Calculated properties

TaPt [Pmma, #51]
functional: PBEsol
remark: without LO-TO splitting
highest zone-center phonon frequency: 181 cm-1

SrAlGaS$_2$Se$_2$ [Ama2, #40]
functional: PBEsol
bulk modulus: 37 GPa

CdGaSbTe [R3m, #160], biaxially strained by +1.5% in the (0001) plane
functional: HSE06
volume: 32.6 Å³/atom

WMoC [P-3m1]
functional: PET-MAD-S 1.6 (machine-learned potential)
formation energy: -0.05 eV/atom

Na2GeN2 [I4/mmm], -0.75% biaxial strain in the (100) plane
functional: HSE06
lowest optical phonon at the zone centre (negative if imaginary): 91.46 cm⁻¹

Ga2SSe2 [Imm2], +2% biaxial strain in the (001) plane
functional: PET-OMat-S (machine-learned potential)
volume: 26.0 Å³/atom

HfZrS4 [P2/m], -3% uniaxial strain along [010]
functional: rVV10
remark: without LO-TO splitting
highest zone-center phonon frequency: 335 cm-1

ordered PdNi$_2$Zn$_{2.5}$Cd$_{0.5}$ [I4/mmm, #139]
functional: r2SCAN
volume: 12.9 Å³/atom